Calculated properties

| Crystal | Space group | Case | Theory | Remark | Result |
|---|---|---|---|---|---|
| an O vacancy with added H near the interface of HfO2 on GaN(0001) | - | 0.8 Å into the amorphous HfO2 from interface 1, the Ga face, (0001), of GaN against HfO2 | HSE06 | one site in one model; includes a wider rearrangement of the stack; a lower structure may be missing; the passivant doesn't stay bonded at the defect; not checked against measurements | binding energy (positive if bound) relative to a free H atom (charge +2 before and after) 2.49 eV; binding energy (positive if bound) relative to a free H atom (Fermi level at the VBM of GaN) 4.48 eV |
| antipolar Pbca-HfO2 with 12.5% of the host cations replaced by aluminum and 3.12% of the oxygen sites left vacant to compensate | - | Hf28Al4O62 SQS supercell, one configuration, matched to the polar phase's (001) plane at -2% biaxial strain, own lowest-energy orientation | LDA | not checked against measurements; a more distorted form of the stress-free polar phase is lower | energy relative to the polar Pca21 film -29.5 meV per formula unit |
| intermetallic Mo3Al | #223 | Au diffusing by the vacancy mechanism, on the Mo sublattice, in a pair with one Mo vacancy | PBEsol on r2SCAN geometries | not checked against measurements | solute-vacancy binding energy (positive if they attract) 1.41 eV |
| hexagonal gallium nitride | - | W replacing Ga, charge +2, spin 1/2, about Cs symmetry, nucleus: Ga with 4 N at 1.93 to 2.03 Å, 3.28 Å from the atom with the most spin | HSE06 | the isotropic part lacks core polarization | principal ⁶⁹Ga hyperfine value (smallest in size) 93.4 MHz; principal ⁶⁹Ga hyperfine value (middle in size) 94.1 MHz; principal ⁶⁹Ga hyperfine value (largest in size) 115 MHz |
| Si(100)-(2×1), with one OH and one H on each dimer, and every OH on the same side of the row | - | O atom (in O2S; bonded to S, and to Si of the surface; one of 2 alike) of reacted SO2 (inserted into a surface Si-Si bond), coverage 0.85 per nm² | PBEsol ΔSCF on r2SCAN+rVV10 geometries | not checked against measurements; the surface is metastable, as it has a lower form; other products may be lower | core-level O 1s binding-energy shift (relative to O bonded to S in gaseous SO2) -3.28 eV |
| (101) surface of α-cristobalite SiO2 bearing 2.4 trimethylsiloxy and 2.4 OH groups per square nanometer | - | C atom (in a molecule with no bond to the surface; bonded to H and 2 C; one of 4 alike) of intact adsorbed benzotriazole, surface coverage 0.61 nm⁻² | r2SCAN ΔSCF on r2SCAN+rVV10 geometries | its lab check passed, but had no case like this; one of several forms of this termination | core-level C 1s binding energy (from the vacuum level of the adsorbate-free surface, calibrated to one measured line) 289.92 eV |
| gas-phase dissociative ionization e⁻ + PMe2(OSiMe3) → PMe2 + OSiMe3⁺ (rearranged) + 2 e⁻ | - | - | CCSD(T)//ωB97X-D3(BJ) | not checked against measurements | thermochemical threshold energy at 0 K 10.37 eV |
| aqueous conversion of [Zr(H3SiO4)2(OH)3(H2O)]⁻ (distorted octahedral, singlet, ligand bound by 2 O, protonated at O ×6) to [Zr(H2SiO4)(H3SiO4)(OH)2(H2O)2]⁻ (octahedral, singlet, ligand bound by 2 O, protonated at O ×5) | - | balanced by liquid water; ligand, in any protonation state: silicate | r2SCAN-D4/SMD//B3LYP-D4 with no outer waters | not checked against measurements | standard Gibbs energy change at 25 °C 18.7 kJ/mol |
| a-In–Ga–Zn–O with cation ratio In:Ga:Zn = 2:1:3 | - | O atom (bonded to 4 Zn; 3.29 Å from the defect) at interstitial H (charge -1; as a hydroxyl; nearest metals Zn at 2.3 Å, In at 2.5 Å, Zn at 2.6 Å, In at 2.8 Å and In at 2.8 Å) | r2SCAN | such values missed their lab check; a learned potential made the glass; it may ionize in a larger cell; metals trap two of the electrons, and in HSE06 such forms are almost never as stable as charge +1 | quadrupole coupling C_Q of ¹⁷O -2.81 MHz; field-gradient asymmetry η 0.84 |
| V_Ga near the SiO2/GaN(1-100) interface | - | 6.2-Å depth into GaN relative to interface 2, bonded to 4 N atoms | HSE06 | one site in one model; this method missed its lab check | vertical level above valence band of GaN (charge -1 to -2) 2.53 eV; relaxation energy after the vertical transition (charge -1 to -2) 0.58 eV; vertical level above valence band of GaN (charge -2 to -1) 1.39 eV; relaxation energy after the vertical transition (charge -2 to -1) 0.55 eV; mass-weighted displacement ΔQ between the charge states (-1/-2) 1.9 amu^½ Å |
| interstitial F atom in the vicinity of the a-Al2O3/a-InGaZn4O7 interface | - | 3.7 Å deep in the amorphous Al2O3 measured from interface #1, number of Al bonds 1 for charge +1 e and 2 for charge -1 e | HSE06 | one site in one model; a metastable level; the glass itself may hold the carrier; this method missed its lab check | transition level above valence band of amorphous InGaZn4O7 (0/-1) 0.57 eV; transition level below conduction band of amorphous InGaZn4O7 (0/-1) 1.90 eV; transition level above valence band of amorphous Al2O3 (0/-1) 0.64 eV; transition level below conduction band of amorphous Al2O3 (0/-1) 4.80 eV |
| lanthanum-doped ZrO2 in the polar Pca2_1 phase, La on 12.5% of cation sites with compensating V_O on 3.12% of O sites | - | Zr28La4O62 SQS supercell, one configuration, matched to the polar phase's (001) plane at 0% biaxial strain, own lowest-energy orientation | r2SCAN+rVV10 | the best-oriented polar phase is strongly distorted | mean Bader charge of La 2.15 e; mean Bader charge of Zr 2.68 e; mean Bader charge of O -1.35 e |
| a-In–Ga–Zn–O with cation ratio In:Ga:Zn = 5:1:6 | - | O atom (bonded to 1 In and 3 Zn; to 2 In and 2 Zn without the defect; 2.39 Å from the defect) at an O vacancy (charge +2; the missing O was bonded to 4 Zn; nearest metals Zn at 2.0 Å, Zn at 2.1 Å, Zn at 2.1 Å, Zn at 2.3 Å and Ga at 3.3 Å) | HSE06 on r2SCAN geometries | such values missed their lab check; a learned potential made the glass | quadrupole coupling C_Q of ¹⁷O -1.85 MHz |
| interstitial N in the Mo(111) subsurface | - | weakest-bound N at 9.7 atoms/nm² (5/cell), most stable site at 2.15–4.3 Å depth, others still adsorbed | rev-vdW-DF2 | the layer reconstructs the surface, and other reconstructions may be lower | vibrational frequency of N in the fixed host (lowest of three modes) 414 cm⁻¹; vibrational frequency of N in the fixed host (middle of three modes) 528 cm⁻¹; vibrational frequency of N in the fixed host (highest of three modes) 658 cm⁻¹ |
| a single Si adatom on Ir(100) | - | - | transition-state theory on r2SCAN+rVV10 | this method missed its lab check on barriers; the prefactor is assumed, and may be tenfold off | rate per path of exchange with a surface atom (25 °C) 1.1e-08 s⁻¹; rate per path of exchange with a surface atom (100 °C) 0.00018 s⁻¹; rate per path of exchange with a surface atom (250 °C) 11 s⁻¹; rate per path of exchange with a surface atom (400 °C) 4900 s⁻¹ |
| RhCl3* → RhCl2* + Cl* on Al/Rh-terminated RhAl(110) with 7.9 preadsorbed CH3 per nm² | - | surface cell area 1.01 nm² | RPBE//rev-vdW-DF2 | - | energy of the transition state less that on the clean surface, both relative to the gas 3.92 eV |
| clean Si0.75Ge0.25(001)-(2×1) surface | - | band of the Si-P stretch of PH2 bonded to Si (mixed with the motion of the slab's own bonds; one mode per cell) at the reacting site after the step PH3(g) → PH2* + H* (at the two atoms of one dimer (bare Si and bare Si)), cell area 2.4 nm² | rev-vdW-DF2 | not checked against measurements; the product may have lower forms | infrared intensity (per cell, field normal to the surface) 2.1 km/mol |
| third transition state in the aqueous oxidation of the Ge-Ge bond of GeH(OH)2-GeH3 (a cluster model of germanium) by H2SO5 | - | 3 further explicit waters, etchant at 1 mol/L, its parts already together, multistep oxidation; at this point: 2 Ge-O bonds form, Ge-Ge breaks and O-O breaks | B3LYP-D4/C-PCM | - | Ge-Ge distance (bond to the leaving group) 2.579 Å; magnitude of the imaginary frequency 497 cm-1; Ge-O distance (forming bond) 3.206 Å; angle between the forming bond and the bond to the leaving group 90 degrees |
| rock-salt zirconium nitride | - | Pt replacing Zr | RPBE | not checked against measurements | lowest principal value of the elastic dipole (positive if it expands the crystal) 6.4 eV; middle principal value of the elastic dipole (positive if it expands the crystal) 6.7 eV; highest principal value of the elastic dipole (positive if it expands the crystal) 10.9 eV |
| surface reaction NH3_ads + I_ads → NH2_ads + HI_ads on Al-terminated NiAl(100) | - | - | rev-vdW-DF2 | this method missed its lab check; no saddle, and the path may rise further | energy of the proposed path's top above the separately adsorbed reactants 2.01 eV |
| gas-phase ligand exchange Cu(dmap)2 + AlCl3 → Cu(dmap)Cl + Al(dmap)Cl2 | - | dmap: 1-dimethylamino-2-propoxide | transition-state theory with Eckart tunneling on ωB97M-V//ωB97X-D3(BJ) | not checked against measurements; in ωB97M-V at 300 °C it's limited by collisions, so only an upper bound; overstated, as the saddle lies below the reactants; the pair may be trapped as a complex | log10 of the reaction probability per collision (100 °C, high-pressure limit) 0.0; log10 of the reaction probability per collision (200 °C, high-pressure limit) 0.0; log10 of the reaction probability per collision (300 °C, high-pressure limit) 0.0; log10 of the reaction probability per collision (400 °C, high-pressure limit) 0.0 |
| hydroxylated (0001) surface of α-Al2O3 with a bridging OH density of 15.3 nm⁻² | - | C atom (bonded to 3 H and C; one of 2 alike) of intact adsorbed Mg(EtCp)2, surface coverage 0.73 nm⁻² | PBEsol ΔSCF on r2SCAN+rVV10 geometries | its lab check passed, but had no case like this; partly dissociated, with a bond stretched by over 18% | core-level C 1s binding energy (from the vacuum level of the adsorbate-free surface, calibrated to one measured line) 288.23 eV |
| second transition state in the aqueous cleavage of the Si-F bond of Si(OH)3-F by acid hydrolysis with H3O⁺ | - | 1 further explicit water, etchant at 1 mol/L, associative path; at this point: Si-F breaks and H transfer | B3LYP-D4/C-PCM | - | Si-F distance (bond to the leaving group) 2.309 Å; magnitude of the imaginary frequency 151 cm-1 |
| a shorted capacitor of polar (Pca21) Hf0.5Zr0.5O2 (001) between Mo(110) electrodes | - | 8 cation planes thick, ordered alloy, bcc Mo strained to fit the film, single domain, polarization counted from cubic fluorite, with Sn in place of all the outermost cations at its top interface, polarized away from the top interface | r2SCAN+rVV10 | not checked against measurements; an interface reacted | out-of-plane zero-field polarization of the structure in the film's middle (counted from cubic fluorite) 44.2 μC/cm²; electric displacement field in the film's middle 41.9 μC/cm²; out-of-plane strain in the film's middle (relative to the bulk at the same in-plane lattice) 0.2 % |